Relaxed structures from a DFT study of the aqueous cleavage of the Si-Si bond of SiH2F-SiH3 (a cluster model of silicon) by water (helped by H3PO4); 3 further explicit waters

They can include metastable forms and fragments. Learned potentials proposed many of the starting structures.

The reactants' complex (1 F, 16 H, 8 O, 1 P and 2 Si atoms, singlet), relaxed in B3LYP-D4 in a continuum of water:
28
pbc="F F F"
F -1.699 -4.139 0.139
Si -0.891 -2.758 -0.288
Si 1.178 -3.43 -1.169
O -1.39 2.223 0.927
O 0.822 1.702 -2.144
P -0.179 0.489 -2.022
O 0.439 -0.52 -0.981
O -1.526 1.034 -1.411
O -0.417 -0.153 -3.33
O 1.567 0.421 1.091
O 1.089 3.006 0.114
O -0.636 0.359 2.779
H -0.807 -1.997 0.977
H -1.801 -2.111 -1.256
H 1.308 -4.912 -1.094
H 1.299 -3.027 -2.592
H 2.293 -2.831 -0.392
H -2.174 2.734 1.182
H -1.221 1.579 1.659
H 0.96 2.257 -1.31
H 0.901 -0.134 -0.136
H -1.485 1.473 -0.502
H 1.635 1.376 0.88
H 0.869 0.373 1.785
H 1.381 3.929 0.157
H 0.173 2.972 0.48
H -0.601 0.582 3.724
H -1.087 -0.499 2.731

The products' complex (1 F, 16 H, 8 O, 1 P and 2 Si atoms, singlet), relaxed in B3LYP-D4 in a continuum of water:
28
pbc="F F F"
F -0.14 -3.245 0.163
Si 0.912 -2.863 -1.029
Si 2.04 -0.202 2.131
O 0.403 -1.511 -1.776
O -0.524 3.086 -0.024
P -0.716 1.567 -0.31
O -1.419 0.991 0.972
O -1.781 1.58 -1.472
O 0.539 0.84 -0.666
O 1.721 3.856 0.984
O -2.28 -0.918 -2.152
O -2.371 -1.39 0.608
H 2.216 -2.695 -0.363
H 0.853 -3.975 -1.991
H 0.897 -1.087 1.814
H 2.732 -0.727 3.337
H 1.559 1.17 2.419
H 0.496 -0.607 -1.335
H 3 -0.178 1.003
H 0.363 3.373 0.39
H -1.763 0.033 0.879
H -2.035 0.663 -1.804
H 1.951 3.324 1.764
H 1.677 4.77 1.308
H -1.366 -1.27 -2.247
H -2.766 -1.173 -2.951
H -1.675 -2.062 0.709
H -2.525 -1.349 -0.362

An intermediate (1 F, 16 H, 8 O, 1 P and 2 Si atoms, singlet), relaxed in B3LYP-D4 in a continuum of water:
28
pbc="F F F"
F 0.267 0.251 1.323
Si -0.258 2.053 1.369
Si -2.434 1.377 1.964
O 0.212 2.019 -0.299
O -0.794 -1.832 0.456
P -0.048 -2.604 -0.679
O -0.884 -3.931 -0.884
O -0.133 -1.764 -1.985
O 1.35 -3.01 -0.348
O 2.362 0.73 -1.25
O 3.1 -1.236 0.06
O -1.297 0.464 -1.952
H 0.782 2.22 2.423
H -0.636 3.545 1.28
H -3.294 1.364 0.741
H -2.568 0.031 2.59
H -3.05 2.364 2.899
H 0.16 2.899 -0.704
H -0.65 -0.857 -1.957
H -0.36 -0.971 0.789
H -1.801 -3.808 -1.187
H 2.783 -0.361 -0.475
H 3.065 1.393 -1.336
H 1.576 1.207 -0.864
H 3.111 -1.023 1.01
H 2.387 -1.977 -0.087
H -2.181 0.414 -1.554
H -0.768 1.042 -1.344

An intermediate (1 F, 16 H, 8 O, 1 P and 2 Si atoms, singlet), relaxed in B3LYP-D4 in a continuum of water:
28
pbc="F F F"
F -0.021 -2.456 1.095
Si 1.319 -1.417 1.702
Si 3.132 0.02 2.515
O 1.505 -0.97 0.04
O -0.37 -0.46 -1.52
P -1.408 0.602 -1.094
O -1.727 1.52 -2.294
O -2.726 -0.049 -0.633
O -0.868 1.472 0.064
O 1.503 2.367 -0.059
O -2.6 0.531 -4.464
O -2.571 -1.855 1.084
H 1.967 -2.651 2.235
H 0.322 -0.707 2.558
H 2.997 1.492 2.214
H 3.163 -0.032 4.014
H 4.54 -0.29 2.096
H 0.097 1.844 0.007
H 2.198 -0.319 -0.147
H 0.409 -0.707 -0.853
H -2.077 1.089 -3.167
H -2.811 -1.523 1.964
H 2.005 2.146 0.747
H 1.532 3.335 -0.121
H -1.914 0.021 -4.927
H -3.318 -0.104 -4.304
H -2.669 -0.803 0.106
H -1.61 -2.096 1.141

An intermediate (1 F, 16 H, 8 O, 1 P and 2 Si atoms, singlet), relaxed in B3LYP-D4 in a continuum of water:
28
pbc="F F F"
F 2.754 0.227 -1.532
Si 1.637 -1.012 -1.881
Si 1.903 -2.257 0.091
O 0.239 1.421 2.165
O -0.675 -0.585 0.756
P -1.855 -0.116 -0.17
O -3.12 0.172 0.717
O -1.45 1.29 -0.76
O -2.164 -1.149 -1.187
O -2.484 1.904 2.561
O -0.125 -2.467 -2.444
O 1.025 2.199 -0.348
H 0.479 -0.142 -2.127
H 2.245 -1.592 -3.096
H 0.793 -3.197 0.374
H 2.114 -1.358 1.254
H 3.148 -3.066 -0.065
H 0.684 1.855 1.399
H 0.916 1.298 2.848
H -0.297 0.115 1.378
H -2.952 0.869 1.439
H -0.501 1.598 -0.656
H -2.724 2.815 2.331
H -1.501 1.872 2.504
H -0.09 -3.401 -2.182
H -0.917 -2.086 -1.987
H 1.164 3.114 -0.638
H 1.754 1.681 -0.744

An intermediate (1 F, 16 H, 8 O, 1 P and 2 Si atoms, singlet), relaxed in B3LYP-D4 in a continuum of water:
28
pbc="F F F"
F 0.307 -2.788 -0.132
Si 1.175 -2.27 -1.415
Si 3.602 0.913 -0.045
O 1.147 -0.636 -1.448
O -1.198 2.015 0.04
P -1.771 1.276 -1.121
O -2.47 -0.061 -0.698
O -2.804 2.133 -1.958
O -0.772 0.909 -2.26
O 0.702 1.046 1.474
O -0.26 -1.186 2.186
O -2.918 -0.473 1.843
H 2.538 -2.788 -1.21
H 0.477 -2.775 -2.607
H 4.201 1.55 1.193
H 4.624 -0.179 -0.286
H 4.047 1.918 -1.088
H -0.011 0.306 -1.973
H 1.805 -0.099 -0.87
H -0.029 1.455 0.887
H -2.671 -0.182 0.285
H -3.521 2.542 -1.443
H 1.532 0.908 0.888
H 0.351 0.108 1.769
H -0.075 -1.831 1.48
H -1.23 -1.019 2.132
H -3.625 -1.114 2.025
H -3.153 0.322 2.351
